Calculated properties

BaSrMgSb2 (space group Cmc21), electrons
functional: HSE06 + spin-orbit coupling
600 K Seebeck coefficient when doped to 1e+18 carriers per cubic centimeter: -462 μV K⁻¹
600 K Seebeck coefficient when doped to 1e+19 carriers per cubic centimeter: -268 μV K⁻¹
600 K Seebeck coefficient when doped to 1e+20 carriers per cubic centimeter: -104 μV K⁻¹

RhAsO4 (space group I41md, tetragonal), p-type carriers
functional: r2SCAN + spin-orbit coupling
remark: The undoped crystal's own electrons and holes change the coefficient by 10 μV/K or more up to 10¹⁹ per cm³ at 300 K, up to 10²⁰ at 600 K and up to 10²¹ at 900 K, and the second set's often at heavier doping and lower temperature too. Those values, of which some even have their sign reversed, hang on the gap, and on giving electrons and holes the same relaxation time. r2SCAN usually makes a gap too narrow. HSE06 gives these bands a gap of 1.50 eV
600 K Seebeck coefficient when doped to 1e+18 carriers per cubic centimeter: -191 μV K⁻¹
600 K Seebeck coefficient when doped to 1e+19 carriers per cubic centimeter: -149 μV K⁻¹
600 K Seebeck coefficient when doped to 1e+20 carriers per cubic centimeter: 253 μV K⁻¹
600 K Seebeck coefficient when doped to 1e+21 carriers per cubic centimeter: 195 μV K⁻¹

MgSe (space group R3m), holes
functional: r2SCAN + spin-orbit coupling
600 K Seebeck coefficient when doped to 1e+18 carriers per cubic centimeter: 686 μV K⁻¹
600 K Seebeck coefficient when doped to 1e+19 carriers per cubic centimeter: 488 μV K⁻¹
600 K Seebeck coefficient when doped to 1e+20 carriers per cubic centimeter: 293 μV K⁻¹
600 K Seebeck coefficient when doped to 1e+21 carriers per cubic centimeter: 120 μV K⁻¹

KSc2F7 (space group Cmmm, orthorhombic), mobile electrons
functional: r2SCAN + spin-orbit coupling
600 K Seebeck coefficient when doped to 1e+18 carriers per cubic centimeter: -742 μV K⁻¹
600 K Seebeck coefficient when doped to 1e+19 carriers per cubic centimeter: -544 μV K⁻¹
600 K Seebeck coefficient when doped to 1e+20 carriers per cubic centimeter: -347 μV K⁻¹
600 K Seebeck coefficient when doped to 1e+21 carriers per cubic centimeter: -164 μV K⁻¹

Ti7Sn3O20 (space group Cmmm, orthorhombic), p-type carriers
functional: r2SCAN + spin-orbit coupling
600 K Seebeck coefficient when doped to 1e+18 carriers per cubic centimeter: 657 μV K⁻¹
600 K Seebeck coefficient when doped to 1e+19 carriers per cubic centimeter: 459 μV K⁻¹
600 K Seebeck coefficient when doped to 1e+20 carriers per cubic centimeter: 266 μV K⁻¹
600 K Seebeck coefficient when doped to 1e+21 carriers per cubic centimeter: 101 μV K⁻¹

ordered Mg0.5Cd0.5Se (space group Cm, monoclinic), p-type carriers
functional: HSE06 + spin-orbit coupling
600 K Seebeck coefficient when doped to 1e+18 carriers per cubic centimeter: 642 μV K⁻¹
600 K Seebeck coefficient when doped to 1e+19 carriers per cubic centimeter: 444 μV K⁻¹
600 K Seebeck coefficient when doped to 1e+20 carriers per cubic centimeter: 254 μV K⁻¹
600 K Seebeck coefficient when doped to 1e+21 carriers per cubic centimeter: 97 μV K⁻¹

BaMoON2 (space group C2221, orthorhombic), p-type carriers
functional: r2SCAN + spin-orbit coupling
remark: The undoped crystal's own electrons and holes change the coefficient by 10 μV/K or more up to 10¹⁸ per cm³ at 900 K, and the second set's often at heavier doping and lower temperature too. Those values hang on the gap, and on giving electrons and holes the same relaxation time. r2SCAN usually makes a gap too narrow. HSE06 gives these bands a gap of 1.85 eV
600 K Seebeck coefficient when doped to 1e+18 carriers per cubic centimeter: 753 μV K⁻¹
600 K Seebeck coefficient when doped to 1e+19 carriers per cubic centimeter: 555 μV K⁻¹
600 K Seebeck coefficient when doped to 1e+20 carriers per cubic centimeter: 362 μV K⁻¹
600 K Seebeck coefficient when doped to 1e+21 carriers per cubic centimeter: 188 μV K⁻¹

scandium tantalate (ScTaO4) (space group P21/c, monoclinic), p-type carriers
functional: r2SCAN + spin-orbit coupling
600 K Seebeck coefficient when doped to 1e+18 carriers per cubic centimeter: 693 μV K⁻¹
600 K Seebeck coefficient when doped to 1e+19 carriers per cubic centimeter: 494 μV K⁻¹
600 K Seebeck coefficient when doped to 1e+20 carriers per cubic centimeter: 299 μV K⁻¹
600 K Seebeck coefficient when doped to 1e+21 carriers per cubic centimeter: 125 μV K⁻¹

AgP3Se6 (space group C2, monoclinic), mobile electrons
functional: r2SCAN + spin-orbit coupling
remark: The undoped crystal's own electrons and holes change the coefficient by 10 μV/K or more up to 10¹⁸ per cm³ at 900 K, and the second set's often at heavier doping and lower temperature too. Those values hang on the gap, and on giving electrons and holes the same relaxation time. r2SCAN usually makes a gap too narrow. HSE06 gives these bands a gap of 1.38 eV
600 K Seebeck coefficient when doped to 1e+18 carriers per cubic centimeter: -602 μV K⁻¹
600 K Seebeck coefficient when doped to 1e+19 carriers per cubic centimeter: -405 μV K⁻¹
600 K Seebeck coefficient when doped to 1e+20 carriers per cubic centimeter: -221 μV K⁻¹
600 K Seebeck coefficient when doped to 1e+21 carriers per cubic centimeter: -84 μV K⁻¹

LaAgO3 (space group Pbcm, orthorhombic), mobile electrons
functional: HSE06 + spin-orbit coupling
600 K Seebeck coefficient when doped to 1e+18 carriers per cubic centimeter: -774 μV K⁻¹
600 K Seebeck coefficient when doped to 1e+19 carriers per cubic centimeter: -576 μV K⁻¹
600 K Seebeck coefficient when doped to 1e+20 carriers per cubic centimeter: -378 μV K⁻¹
600 K Seebeck coefficient when doped to 1e+21 carriers per cubic centimeter: -189 μV K⁻¹

NaLiY2F8 (space group Cmcm, orthorhombic), mobile electrons
functional: HSE06 + spin-orbit coupling
600 K Seebeck coefficient when doped to 1e+18 carriers per cubic centimeter: -524 μV K⁻¹
600 K Seebeck coefficient when doped to 1e+19 carriers per cubic centimeter: -328 μV K⁻¹
600 K Seebeck coefficient when doped to 1e+20 carriers per cubic centimeter: -149 μV K⁻¹
600 K Seebeck coefficient when doped to 1e+21 carriers per cubic centimeter: -33 μV K⁻¹

tungsten(VI) oxide (WO3) (space group P-421m, tetragonal), mobile electrons
functional: HSE06 + spin-orbit coupling
600 K Seebeck coefficient when doped to 1e+18 carriers per cubic centimeter: -584 μV K⁻¹
600 K Seebeck coefficient when doped to 1e+19 carriers per cubic centimeter: -387 μV K⁻¹
600 K Seebeck coefficient when doped to 1e+20 carriers per cubic centimeter: -196 μV K⁻¹
600 K Seebeck coefficient when doped to 1e+21 carriers per cubic centimeter: -41 μV K⁻¹

NaAu(SO4)2 (space group P21/c, monoclinic), p-type carriers
functional: HSE06 + spin-orbit coupling
remark: The holes are so heavy that they may hop rather than move in bands, which the calculation assumes
600 K Seebeck coefficient when doped to 1e+18 carriers per cubic centimeter: 804 μV K⁻¹
600 K Seebeck coefficient when doped to 1e+19 carriers per cubic centimeter: 606 μV K⁻¹
600 K Seebeck coefficient when doped to 1e+20 carriers per cubic centimeter: 407 μV K⁻¹
600 K Seebeck coefficient when doped to 1e+21 carriers per cubic centimeter: 210 μV K⁻¹

Ag2BeSnSe4 (space group I-42m), electrons
functional: HSE06 + spin-orbit coupling
600 K Seebeck coefficient when doped to 1e+18 carriers per cubic centimeter: -347 μV K⁻¹
600 K Seebeck coefficient when doped to 1e+19 carriers per cubic centimeter: -174 μV K⁻¹
600 K Seebeck coefficient when doped to 1e+20 carriers per cubic centimeter: -106 μV K⁻¹

Ba2ZnWO6 (space group Fm-3m), holes
functional: r2SCAN + spin-orbit coupling
600 K Seebeck coefficient when doped to 1e+18 carriers per cubic centimeter: 810 μV K⁻¹
600 K Seebeck coefficient when doped to 1e+19 carriers per cubic centimeter: 611 μV K⁻¹
600 K Seebeck coefficient when doped to 1e+20 carriers per cubic centimeter: 413 μV K⁻¹
600 K Seebeck coefficient when doped to 1e+21 carriers per cubic centimeter: 220 μV K⁻¹

slaked lime-II, mobile electrons
functional: r2SCAN + spin-orbit coupling
600 K Seebeck coefficient when doped to 1e+18 carriers per cubic centimeter: -492 μV K⁻¹
600 K Seebeck coefficient when doped to 1e+19 carriers per cubic centimeter: -297 μV K⁻¹
600 K Seebeck coefficient when doped to 1e+20 carriers per cubic centimeter: -123 μV K⁻¹